First-principles data

collision-limit rate theory on ωB97M-V//ωB97X-D3(BJ) predicts that the vapor-phase protolysis Co(acac)2 + CH₃OH -> Co(CH₃O)(acac) + Hacac (Hacac: acetylacetone (enol), acac: acetylacetonate) (remark: this method missed its lab check on rates; no saddle was found, and the real rate may be far lower) has a log10 of an upper bound on the reaction probability per collision (100 °C, high-pressure limit) of -15.0, a log10 of an upper bound on the reaction probability per collision (200 °C, high-pressure limit) of -11.4, a log10 of an upper bound on the reaction probability per collision (300 °C, high-pressure limit) of -9.1 and a log10 of an upper bound on the reaction probability per collision (400 °C, high-pressure limit) of -7.4.
collision-limit rate theory on ωB97M-V//ωB97X-D3(BJ) gives the gas-phase ligand-exchange reaction HfH₂F₂ + BH₃ → HfH₃F + BH₂F (remark: not checked against measurements; no saddle was found, and the real rate may be far lower; the pair may be trapped as a complex) a log10 of an upper bound on the reaction probability per collision (100 °C, high-pressure limit) of -12.6, a log10 of an upper bound on the reaction probability per collision (200 °C, high-pressure limit) of -9.9, a log10 of an upper bound on the reaction probability per collision (300 °C, high-pressure limit) of -8.1 and a log10 of an upper bound on the reaction probability per collision (400 °C, high-pressure limit) of -6.9.
collision-limit rate theory on ωB97M-V//ωB97X-D3(BJ) gives the gas-phase reaction NiClF + HF → NiF₂ + HCl (remark: this method missed its lab check on rates; no saddle was found, and the real rate may be far lower) a log10 of an upper bound on the reaction probability per collision (100 °C, high-pressure limit) of -6.8, a log10 of an upper bound on the reaction probability per collision (200 °C, high-pressure limit) of -5.4, a log10 of an upper bound on the reaction probability per collision (300 °C, high-pressure limit) of -4.5 and a log10 of an upper bound on the reaction probability per collision (400 °C, high-pressure limit) of -3.9.
collision-limit rate theory on ωB97M-V//ωB97X-D3(BJ) gives the protonolysis reaction InF₃ + CH₃CH(CH₃)OH → In(CH₃CH(CH₃)O)F₂ + HF in the gas phase (remark: this method missed its lab check on rates; no saddle was found, and the real rate may be far lower; the pair may be trapped as a complex) a log10 of an upper bound on the reaction probability per collision (100 °C, high-pressure limit) of -3.1, a log10 of an upper bound on the reaction probability per collision (200 °C, high-pressure limit) of -2.8, a log10 of an upper bound on the reaction probability per collision (300 °C, high-pressure limit) of -2.6 and a log10 of an upper bound on the reaction probability per collision (400 °C, high-pressure limit) of -2.5.
collision-limit rate theory on ωB97M-V//ωB97X-D3(BJ) gives the gas-phase protolysis Rh(acac)(cod) + HN(CH3)2 → Rh(N(CH3)2)(cod) + Hacac (Hacac: acetylacetone (enol), acac: acetylacetonate, cod: 1,5-cyclooctadiene) (remark: this method missed its lab check on rates; no saddle was found, and the real rate may be far lower) a log10 of an upper bound on the reaction probability per collision (100 °C, high-pressure limit) of -21.4, a log10 of an upper bound on the reaction probability per collision (200 °C, high-pressure limit) of -16.6, a log10 of an upper bound on the reaction probability per collision (300 °C, high-pressure limit) of -13.5 and a log10 of an upper bound on the reaction probability per collision (400 °C, high-pressure limit) of -11.3.
collision-limit rate theory on ωB97M-V//ωB97X-D3(BJ) predicts that the gas-phase ligand-exchange reaction Ga(C₂H₅)₂F + Zn(C₂H₅)₂ → Ga(C₂H₅)₃ + Zn(C₂H₅)F (remark: not checked against measurements; no saddle was found, and the real rate may be far lower) has a log10 of an upper bound on the reaction probability per collision (100 °C, high-pressure limit) of -2.4, a log10 of an upper bound on the reaction probability per collision (200 °C, high-pressure limit) of -2.0, a log10 of an upper bound on the reaction probability per collision (300 °C, high-pressure limit) of -1.8 and a log10 of an upper bound on the reaction probability per collision (400 °C, high-pressure limit) of -1.6.
collision-limit rate theory on ωB97M-V//ωB97X-D3(BJ) gives the gas-phase protolysis CuCl + CH3CH2OH → Cu(CH3CH2O) + HCl (remark: this method missed its lab check on rates; no saddle was found, and the real rate may be far lower; the pair may be trapped as a complex) a log10 of an upper bound on the reaction probability per collision (100 °C, high-pressure limit) of -17.7, a log10 of an upper bound on the reaction probability per collision (200 °C, high-pressure limit) of -14.0, a log10 of an upper bound on the reaction probability per collision (300 °C, high-pressure limit) of -11.5 and a log10 of an upper bound on the reaction probability per collision (400 °C, high-pressure limit) of -9.9.
collision-limit rate theory on ωB97M-V//ωB97X-D3(BJ) gives the gas-phase reaction WO(NH₂)F₃ + NH₃ → WO(NH₂)₂F₂ + HF (remark: this method missed its lab check on rates; no saddle was found, and the real rate may be far lower) a log10 of an upper bound on the reaction probability per collision (100 °C, high-pressure limit) of -6.6, a log10 of an upper bound on the reaction probability per collision (200 °C, high-pressure limit) of -5.4, a log10 of an upper bound on the reaction probability per collision (300 °C, high-pressure limit) of -4.5 and a log10 of an upper bound on the reaction probability per collision (400 °C, high-pressure limit) of -3.9.